First-principles data

1. Sr3SbBO3 (P6_3/mmc, No. 194), substitutional Si impurity at the B site, in the growth environment that most promotes this defect: r²SCAN with HSE06 band edges E_f(q = +1, EF = E_VBM) 0.50 eV, E_f(q = 0, EF = E_VBM) 1.42 eV, E_f(q = -1, EF = E_VBM) 3.08 eV
2. Ba2SiSe4 (P2_1/m, No. 11), vacancy on the Ba sublattice, 2e site at (0.3, 0.25, 0.58), most favorable growth conditions for the defect: r²SCAN+rVV10 with HSE06 band edges E_f(q = +1, EF = E_VBM) 1.44 eV, E_f(q = 0, EF = E_VBM) 1.49 eV, E_f(q = -1, EF = E_VBM) 1.99 eV, E_f(q = -2, EF = E_VBM) 3.05 eV
3. magnesium germanium nitride (I-42d, No. 122), antisite Ge on the Mg sublattice, in equilibrium with the host's decomposition products: r²SCAN with HSE06 band edges E_f(q = +2, EF = E_VBM) -2.34 eV, E_f(q = 0, EF = E_VBM) 4.25 eV, E_f(q = -1, EF = E_VBM) 8.56 eV
4. Ca3AlP3 (Pnma, No. 62), substitutional Nd impurity at the Ca site, Wyckoff position 4c at (0.07, 0.25, 0.1), growth conditions giving the defect its lowest formation energy: r²SCAN with HSE06 band edges E_f(q = +1, EF = E_VBM) -0.76 eV, E_f(q = 0, EF = E_VBM) 0.78 eV
5. yavapaiite-type BaGe(PO4)2, vacancy on the O sublattice, most favourable growth environment for this defect, position 4i, (x, y, z) = (0.32, 0, 0.88): r²SCAN with HSE06 band edges (remark: further charges may be stable) E_f(q = +2, EF = E_VBM) -3.70 eV, E_f(q = +1, EF = E_VBM) -0.66 eV, E_f(q = 0, EF = E_VBM) 1.70 eV
6. Ta2PdS6 (C2/m, No. 12), substitutional W impurity at the Ta site, in the growth environment that most promotes this defect: r²SCAN+rVV10 with HSE06 band edges E_f(q = +1, EF = E_VBM) 0.77 eV, E_f(q = 0, EF = E_VBM) 1.02 eV, E_f(q = -1, EF = E_VBM) 1.68 eV
7. ordered Cd0.5Zn0.5Se (Pmn2_1, No. 31), vacancy on the Cd sublattice, in the growth environment that most promotes this defect: r²SCAN+rVV10 with HSE06 band edges (remark: further charges may be stable) E_f(q = +2, EF = E_VBM) 1.66 eV, E_f(q = 0, EF = E_VBM) 2.17 eV, E_f(q = -1, EF = E_VBM) 2.30 eV, E_f(q = -2, EF = E_VBM) 3.15 eV
8. Si2(CN2)N2 (Aea2, No. 41), interstitial Si, in equilibrium with the host's decomposition products: r²SCAN with HSE06 band edges (remark: further charges may be stable) E_f(q = -2, EF = E_VBM) 14.43 eV
9. Ca4GeN4 (P21/c), N on Ge's site, in the growth that favours it most: r²SCAN with HSE06 band edges E_f(q = +1, EF = E_VBM) 2.69 eV, E_f(q = -1, EF = E_VBM) 5.99 eV, E_f(q = -2, EF = E_VBM) 8.30 eV, E_f(q = -3, EF = E_VBM) 11.21 eV
10. Li2MgBr4 (Cmmm, No. 65), antisite Mg on the Li sublattice, in the growth environment that most promotes this defect: r²SCAN with HSE06 band edges (remark: further charges may be stable) E_f(q = +1, EF = E_VBM) -3.53 eV, E_f(q = -1, EF = E_VBM) 7.59 eV, E_f(q = -2, EF = E_VBM) 13.71 eV, E_f(q = -3, EF = E_VBM) 19.57 eV
11. antimony tritelluride (C2/m, No. 12), substitutional Sn impurity at the Sb site, most favourable growth environment for this defect, position 4i, (x, y, z) = (0.02, 0, 0.29): r²SCAN+rVV10 with HSE06 band edges (remark: further charges may be stable) E_f(q = +1, EF = E_VBM) 0.66 eV, E_f(q = -1, EF = E_VBM) 0.82 eV
12. Al2GeSe (I-42d, No. 122), substitutional Mg impurity at the Al site, in the growth environment that most promotes this defect: r²SCAN with HSE06 band edges E_f(q = +1, EF = E_VBM) 1.16 eV, E_f(q = 0, EF = E_VBM) 1.43 eV, E_f(q = -1, EF = E_VBM) 2.19 eV
13. lithium niobate-type zinc metagermanate, substitutional Al impurity at the Zn site, in the growth environment that most promotes this defect: r²SCAN with HSE06 band edges E_f(q = +1, EF = E_VBM) -2.80 eV, E_f(q = 0, EF = E_VBM) 0.86 eV
14. cerussite (PbCO3) (Pnma), F on O's site, site 8d at 0.09 0.04 0.82, in the growth that favours it most: r²SCAN with HSE06 band edges E_f(q = +1, EF = E_VBM) -1.20 eV, E_f(q = 0, EF = E_VBM) 2.40 eV, E_f(q = -1, EF = E_VBM) 5.14 eV
15. molybdenum sulfoselenide (P-6m2, No. 187), antisite S on the Se sublattice, in the growth environment that most promotes this defect: r²SCAN+rVV10 with HSE06 band edges E_f(q = 0, EF = E_VBM) -0.06 eV
16. ThNBr (P4/nmm), Y on Th's site, in the growth that favours it most: r²SCAN+rVV10 with HSE06 band edges (remark: further charges may be stable) E_f(q = +3, EF = E_VBM) -1.29 eV, E_f(q = +2, EF = E_VBM) -0.21 eV, E_f(q = +1, EF = E_VBM) 1.43 eV, E_f(q = -1, EF = E_VBM) 2.23 eV
17. ordered CdSe0.25S0.75 (R3m, No. 160), antisite Se on the S sublattice, 3a site at x = 0, y = 0, z = 0.56, growth conditions giving the lowest defect formation energy: r²SCAN+rVV10 with HSE06 band edges E_f(q = 0, EF = E_VBM) 0.02 eV
18. AgZnGaS3 (Cm), Cr on Zn's site, in the growth that favours it most: r²SCAN with HSE06 band edges E_f(q = +2, EF = E_VBM) 1.04 eV, E_f(q = +1, EF = E_VBM) 0.72 eV, E_f(q = 0, EF = E_VBM) 1.28 eV, E_f(q = -1, EF = E_VBM) 3.03 eV
19. GaAl3N4 (Cm), N on Ga's site, in the growth that favours it most: r²SCAN with HSE06 band edges E_f(q = -4, EF = E_VBM) 24.26 eV
20. SrCa5S6 (C2/m), F on S's site, site 8j at 0.24 0.33 0.75, in the growth that favours it most: r²SCAN with HSE06 band edges E_f(q = +1, EF = E_VBM) -2.19 eV, E_f(q = 0, EF = E_VBM) 1.19 eV, E_f(q = -1, EF = E_VBM) 5.25 eV
21. CsPrS2 (R-3m, No. 166), substitutional Mg impurity at the Pr site, in the growth environment that most promotes this defect: r²SCAN+rVV10 with HSE06 band edges (remark: further charges may be stable) E_f(q = +3, EF = E_VBM) -0.29 eV, E_f(q = +2, EF = E_VBM) 0.50 eV, E_f(q = +1, EF = E_VBM) 0.95 eV, E_f(q = -1, EF = E_VBM) 2.60 eV
22. Rb2Mg5As4 (Cmcm, No. 63), interstitial As, in the growth environment that most promotes this defect: r²SCAN+rVV10 with HSE06 band edges E_f(q = +1, EF = E_VBM) 1.49 eV, E_f(q = 0, EF = E_VBM) 1.92 eV, E_f(q = -1, EF = E_VBM) 3.16 eV
23. MgZrN2 (R-3m, No. 166), interstitial N, in the growth environment that most promotes this defect: r²SCAN with HSE06 band edges (remark: further charges may be stable) E_f(q = +3, EF = E_VBM) 2.20 eV, E_f(q = +2, EF = E_VBM) 2.55 eV, E_f(q = +1, EF = E_VBM) 3.36 eV, E_f(q = 0, EF = E_VBM) 4.76 eV, E_f(q = -1, EF = E_VBM) 5.99 eV
24. wurtzite gallium(III) nitride (P6_3mc, No. 186), substitutional Ta impurity at the Ga site, in the growth environment that most promotes this defect: r²SCAN with HSE06 band edges (remark: further charges may be stable) E_f(q = +2, EF = E_VBM) -2.53 eV, E_f(q = +1, EF = E_VBM) 0.25 eV
25. BaSrTiS4 (P21/m), Ti vacancy, in the growth that favours it most: r²SCAN+rVV10 with HSE06 band edges (remark: further charges may be stable) E_f(q = -4, EF = E_VBM) 10.20 eV
26. ScInF4 (C2/c), In vacancy, in the growth that favours it most: r²SCAN with HSE06 band edges E_f(q = +1, EF = E_VBM) 0.27 eV, E_f(q = 0, EF = E_VBM) 0.53 eV, E_f(q = -1, EF = E_VBM) 1.68 eV
27. barium magnesium carbonate (R-3, No. 148), interstitial O, in the growth environment that most promotes this defect: r²SCAN with HSE06 band edges (remark: further charges may be stable) E_f(q = 0, EF = E_VBM) 2.89 eV, E_f(q = -1, EF = E_VBM) 5.50 eV, E_f(q = -2, EF = E_VBM) 8.10 eV
28. ordered BaSe0.5S0.5 (R-3m, No. 166), substitutional K impurity at the Ba site, in the growth environment that most promotes this defect: r²SCAN+rVV10 with HSE06 band edges (remark: further charges may be stable) E_f(q = +1, EF = E_VBM) 1.64 eV, E_f(q = 0, EF = E_VBM) 0.96 eV, E_f(q = -1, EF = E_VBM) 1.40 eV
29. Cu2GaBS4 (I-4, No. 82), substitutional Sm impurity at the Cu site, Wyckoff position 2c at (0, 0.5, 0.25), growth conditions giving the defect its lowest formation energy: r²SCAN with HSE06 band edges (remark: further charges may be stable) E_f(q = -4, EF = E_VBM) 15.60 eV
30. Cu6SnWSe8 (F-43m, No. 216), vacancy on the Cu sublattice, in the growth environment that most promotes this defect: r²SCAN with HSE06 band edges E_f(q = 0, EF = E_VBM) 0.81 eV, E_f(q = -1, EF = E_VBM) 0.95 eV
31. CaTi2O5 (Pbam, No. 55), vacancy on the Ti sublattice, 4e site at (0, 0, 0.24), most favorable growth conditions for the defect: r²SCAN with HSE06 band edges (remark: further charges may be stable) E_f(q = -2, EF = E_VBM) 9.50 eV, E_f(q = -3, EF = E_VBM) 11.48 eV, E_f(q = -4, EF = E_VBM) 13.40 eV
32. beta-trisilicon tetranitride (P6_3/m, No. 176), Mn in an interstitial position, in the growth environment that most promotes this defect: r²SCAN with HSE06 band edges E_f(q = +2, EF = E_VBM) -2.12 eV, E_f(q = 0, EF = E_VBM) 4.93 eV, E_f(q = -1, EF = E_VBM) 10.41 eV, E_f(q = -2, EF = E_VBM) 15.73 eV, E_f(q = -3, EF = E_VBM) 20.17 eV